1. Hg3AlBr4 [No. 2]: r²SCAN+D4 density 6.17 g/cm³, energy above competing phases 16 meV/atom
2. NiCr2S4 [No. 11]: r²SCAN+rVV10 density 4.35 g/cm³, energy above competing phases 49 meV/atom, cohesive energy 4.39 eV/atom, states at Fermi level 0.10 per eV per atom
3. KMn2N2 [No. 139]: DFT-r2SCAN density 3.88 g/cm³, energy above competing phases 32 meV/atom, cohesive energy 3.81 eV/atom, states at Fermi level 0.82 per eV per atom
4. Li2Mn3Te4 [I-42m]: r²SCAN+rVV10 density 4.46 g/cm³, energy above competing phases 15 meV/atom, cohesive energy 3.38 eV/atom
5. GdWB4 [No. 65]: DFT-PBE density 9.88 g/cm³, energy above competing phases 6 meV/atom, cohesive energy 6.75 eV/atom, states at Fermi level 0.06 per eV per atom
6. La2Au2Bi [No. 127]: DFT-PBE density 10.46 g/cm³, energy above competing phases 45 meV/atom, cohesive energy 4.29 eV/atom, states at Fermi level 0.51 per eV per atom
7. Sr2CoH5 [No. 107]: DFT-r2SCAN density 3.88 g/cm³, energy above competing phases 36 meV/atom, cohesive energy 3.03 eV/atom
8. LiCaPt2Cd [No. 59]: DFT-r2SCAN density 9.63 g/cm³, cohesive energy 3.93 eV/atom, states at Fermi level 0.30 per eV per atom
9. NbTcB2 [No. 38]: DFT-r2SCAN density 8.36 g/cm³, energy above competing phases 51 meV/atom, cohesive energy 6.86 eV/atom, states at Fermi level 0.45 per eV per atom
10. wolframite-type ScTaO4: DFT-r2SCAN density 6.89 g/cm³, energy above competing phases -71 meV/atom, cohesive energy 7.37 eV/atom
11. TlMoCl4 [No. 63]: r²SCAN+U+rVV10 density 4.39 g/cm³, energy above competing phases 88 meV/atom
12. TlPrHgTe3 [No. 63]: r²SCAN+rVV10 density 7.62 g/cm³, energy above competing phases 5 meV/atom
13. TlVCl3 [Pnma]: r²SCAN+rVV10 density 4.99 g/cm³, energy above competing phases -27 meV/atom, cohesive energy 3.82 eV/atom
14. Li7V2F11 [No. 12]: r²SCAN+U density 3.13 g/cm³
15. NaSn2I5 [I4/mcm]: r²SCAN+rVV10 density 5.12 g/cm³, energy above competing phases 57 meV/atom, cohesive energy 2.62 eV/atom
16. Cs2ZnSnS4 [No. 5]: r²SCAN+rVV10 density 3.80 g/cm³, energy above competing phases 24 meV/atom, cohesive energy 3.47 eV/atom